First-principles data

## a shorted capacitor of polar (Pca21) Hf0.5Zr0.5O2 (001) between Ti-ended TiN(111) electrodes, 8 cation planes thick, ordered alloy, rock-salt TiN strained to fit the film, abrupt single-domain model, polarization counted from cubic fluorite, with 1/2 F added for each outermost cation at its top interface, polarized toward the top interface, at the interface that the polarization points toward
r2SCAN+rVV10 results
remark: not checked against measurements; the film reconstructed here
areal density of contacts from the film's O to the electrode's Ti: 21.5 per nm²
shortest length of contacts from the film's O to the electrode's Ti: 2.07 Å
mean length of contacts from the film's O to the electrode's Ti: 2.17 Å
areal density of contacts from the film's F to the electrode's Ti: 6.3 per nm²
shortest length of contacts from the film's F to the electrode's Ti: 2.09 Å
mean length of contacts from the film's F to the electrode's Ti: 2.26 Å

## gaseous MoCl4(NEt2), name: tetrachloro(diethylamido)molybdenum
ωB97M-V//ωB97X-D3(BJ) results
remark: not checked against measurements; far from the other functionals; the ion is at best metastable
adiabatic ionization energy: 8.43 eV

## Rh [Fm-3m], Sb on Rh's site at the 1/2⟨110⟩ 60° dislocation, Burgers vector 1/2⟨110⟩, line along ⟨110⟩, glide plane (111), one defect per 8.0 Å of line
GGA-PBEsol results
distance from Sb to its nearest atom (in the bulk): 2.69 Å
Löwdin charge of Sb (in the bulk): 0.16 e

## dissociative (e,2e) ionization of gas-phase Al(CF₃) to Al⁺ and neutral CF₃
B2GP-PLYP-D3(BJ)//ωB97X-D3(BJ) results
remark: not checked against measurements
thermochemical threshold energy at 0 K: 8.88 eV

## niobium(III) nitride [P-6m2], aluminum impurity atoms dissolved, element-rich limits at μi = μi(pure element) or where a vacancy formation energy reaches zero, other compounds neglected
r²SCAN results
remark: not checked against measurements
equilibrium activation energy of diffusion as an interstitial, from its most stable site (Nb-rich): 8.07 eV
equilibrium activation energy of diffusion as an interstitial, from its most stable site (N-rich): 10.73 eV

## the W vacancy on bcc W(211), ideal cut
GGA-PBEsol results
remark: the same calculation in r2SCAN missed its lab check on pure metals' adatoms
migration barrier (along [-111]): 1.39 eV
activation energy of diffusion, formation plus migration (along [-111]): 2.60 eV
migration barrier (across [-111]): 2.25 eV
activation energy of diffusion, formation plus migration (across [-111]): 3.46 eV

## unsupported ultrathin film of alpha-phase Al₂O₃ (corundum, R-3c) consisting of 12 cation layers parallel to (10-10), 3 O removed from each face of the 62 Å² slab cell with 2 F added for each one, indexed using cell edges of 4.8, 4.8 and 13.0 Å
r2SCAN+rVV10 results
remark: not checked against measurements
mean cation Bader charge in cation layer 1 (counted from the surface, mean of both faces): 2.52 e
mean cation Bader charge in cation layer 2 (counted from the surface, mean of both faces): 2.52 e
mean cation Bader charge in cation layer 3 (counted from the surface, mean of both faces): 2.52 e
mean cation Bader charge in cation layer 4 (counted from the surface, mean of both faces): 2.52 e
mean cation Bader charge in cation layer 5 (counted from the surface, mean of both faces): 2.52 e
mean cation Bader charge in cation layer 6 (counted from the surface, mean of both faces): 2.52 e

## additional Cl atom in a-Ta₄N₅, mean over sampled cells, zero-point vibrations neglected
r²SCAN results
remark: not checked against measurements; a most stable site has a host atom moved to another place, and a lower one may have been missed; the glass itself settled at a site, which makes this unsure; an unconverged hop may be higher; leaves out a cell with no converged saddle; for H in metallic glasses such barriers are mostly above the measured ones; a learned potential made the glass
activation energy of diffusion: 3.63 eV